DFT results

crystal	symmetry	system	functional	remark	result	expt.
C40 CrSi₂	-	+1.5% biaxial strain in the (0001) plane	LDA	-	calculated band gap Eg 0.28 eV	unstrained CrSi2 (C40, P6222): band gap 0.35 eV (thermal gap, resistivity and Hall effect)
Y6P3As2Bi	C2/m	on the lattice of La6P3As2Bi	HSE06	-	calculated band gap Eg 0.00 eV	-
Cl₂HgO₂Pb₂	C2/m	-	HSE06	-	calculated minimum direct band gap 3.742 eV	-
WAlO₄ (tungsten aluminum oxide)	Cmmm	+1.5% biaxial strain in the (001) plane, other dimensions held	r2SCAN	-	DOS within ~0.2 eV of EF 0.172 states/eV per atom; strain energy per atom 8.489 meV per atom; mean in-plane normal stress in the tension-positive convention 8.823 GPa	-
Mn5Pt	P-62m	-	PBEsol	-	DOS within ~0.2 eV of EF 1.225 states/eV per atom; isotropic shear modulus μ (Hill approximation) 152.8 GPa; Hill Young's modulus EH 394.1 GPa; C11 497.8 GPa; C12 244.4 GPa; C13 182.8 GPa	-
C₃₄H₄₄	P1̄	at 4.5 GPa	GW (G0W0@r2SCAN)	-	calculated band gap Eg 2.73 eV	-
ordered Cd₀.₂₅Hg₀.₂₅Zn₀.₅Se₀.₁₂₅S₀.₈₇₅	Pm	+1.5% shear strain between [010] and [001]	Stillinger-Weber (force field)	-	strain energy per atom 0.399 meV per atom; shearing stress (τ) 0.366 GPa	-
Hf₂NbB₄ (hafnium niobium boride)	Immm	-	TPSS	-	DOS within ~0.2 eV of EF 0.338 states/eV per atom	-
Cu₂MgCl₄ (copper magnesium chloride)	Aem2	at 1 GPa	r2SCAN	doubtful: this method may have relaxed the cell to another structure than the given one	electron effective mass m* 0.38 m0	-
Ti6Bi2P	P-62m	-	MACE-MPA-0 (machine-learned potential)	-	bulk modulus B 113 GPa	-
C₃Hf₂N₄Zr₅	R3m	at 12 GPa	PBEsol	-	DOS within ~0.4 eV of EF 0.235 states/eV per atom	-
Cu₂SnSb (copper tin antimonide)	P6̄m2	-	vdW-DF2	without LO-TO splitting	maximum zone-center phonon frequency (no LO-TO splitting) 164 cm⁻¹	-
Ti-Ni-Zn compound TiNi₂Zn₃	P4/mmm	-	PBEsol	without LO-TO splitting	maximum zone-center phonon frequency (no LO-TO splitting) 262 cm⁻¹	-
Bi3Te2S2	C2/m	-	LDA	-	DOS within ~0.2 eV of EF 0.411 states/eV per atom	-
GeLa₂Ru₄Sb₃	P4̄m2	-	PBEsol	-	isotropic shear modulus μ (Hill approximation) 35.29 GPa; Hill Young's modulus EH 97.67 GPa; C11 187.2 GPa; C12 114.6 GPa; C13 115.4 GPa; C33 198.0 GPa	-
Cu-In-Bi compound Cu₂InBi₃	Amm2	-	r2SCAN	-	DOS within ~0.2 eV of EF 0.388 states/eV per atom	-
CNNbZr	Pmma	+1% biaxial strain in the (001) plane, other dimensions held	LDA	-	DOS within ~0.2 eV of EF 0.261 states/eV per atom	-
Ag2CoI4	P-42m	spins up-up-down	PBEsol+SOC	-	maximum spin magnetic moment on a single atom 2.246 Bohr magnetons; maximum on-site orbital magnetic moment (absolute value) 0.232 Bohr magnetons; E − E(parallel-spin start) -5.944 meV per Co atom	-
rhombohedral Sb2Te3	R-3m	+3.38% shear strain between [1-100] and [0001]	PBEsol+D3(BJ)	-	strain energy per atom 5.443 meV per atom; shearing stress (τ) 1.622 GPa	-
RbYIn₂Br₆ (rubidium yttrium indium bromide)	R3	+0.8% biaxial strain in the (10-10) plane	HSE06	-	calculated band gap Eg 4.11 eV	-
Nb-Mo-Ru compound Nb₃MoRu₂	P4/mmm	+0.75% uniaxial strain along [001]	r2SCAN	-	a-axis length 3.181 Å; c-axis length 9.577 Å; volumetric mass density 9.884 g cm⁻³; average nearest-neighbor distance 2.734 Å; d_min(Mo–first shell) 2.738 Å; distance from molybdenum to the furthest atom in its first coordination sphere 2.738 Å	-
C₁₀H₁₀F₂CdN₆O₂	P1̄	-	GW (G0W0@r2SCAN)	-	calculated minimum direct band gap 5.537 eV	-
BeMnO₂ (beryllium manganese oxide)	I4̄2d	-	HSE06	not the ground state	net magnetic moment μ 1.25 μ_B/atom	-
U-Co-Ga compound UCoGa	P6̄2m	-	MACE-MPA-0 (machine-learned potential)	-	atomic volume 16.7 Å³/atom	-
HfCrNb₂C₄ (hafnium chromium niobium carbide)	C2/m	spins alternating (110) planes	r2SCAN	-	net magnetic moment μ 0.00 μ_B/atom	-
CaO₆SeZr	P312	-	r2SCAN	-	atomic volume 12.9 Å³/atom	-
C₇H₇NO₃S	P1̄	at 6 GPa	SCAN0	-	calculated band gap Eg 3.47 eV	-
KS	P63/mmc	started as NiAs type	rSCAN	-	calculated band gap Eg 0.00 eV	-
La3Mg4Tb	P4/mmm	-	SevenNet-l3i5 (machine-learned potential)	-	bulk modulus B 37 GPa	-
Y-Ti-Au compound YTiAu₆	P1	P1 order with 67% unlike pairs	PBEsol	-	calculated band gap Eg 0.00 eV	-
SrCdF4	Cmcm	-	HSE06+BSE	-	EB of the lowest-lying direct exciton 1.359 eV; optical gap (lowest bright exciton) 4.236 eV; n at 589 nm including e–h interaction 1.542	-
Br₃I₃K₂S	Fmm2	+0.8% biaxial strain in the (001) plane	HSE06	-	calculated minimum direct band gap 1.865 eV	-